DFT results

1. Zr4GeN2 in Cmcm, (001) surface, ending in ZrGe over Zr and, on the other side, ending in Zr over N: r2SCAN surface energy γ̄ (mean of top and bottom surfaces) 1.98 J/m2, half the trace of the mean surface stress tensor (tensile positive) 2.7 N/m
2. La2MgCo(100) slab in C2/m, La-terminated, with La and Co beneath and, on the other side, Mg-terminated, with Mg beneath: r2SCAN surface energy γ̄ (mean of top and bottom surfaces) 0.77 J/m2, half the trace of the mean surface stress tensor (tensile positive) 0.2 N/m
3. MgMn3Ru3As4 in P-6m2, (10-11) surface, ending in Ru over 3 As and, on the other side, ending in Mg over Mn: r2SCAN surface energy γ̄ (mean of top and bottom surfaces) 1.15 J/m2, half the trace of the mean surface stress tensor (tensile positive) -0.1 N/m
4. Ga3Al(010) slab in Cmmm, terminated by 2 Ga, with GaAl beneath and, on the other side, GaAl-terminated, with 2 Ga beneath: r2SCAN surface energy γ̄ (mean of top and bottom surfaces) 0.57 J/m2, half the trace of the mean surface stress tensor (tensile positive) 2.4 N/m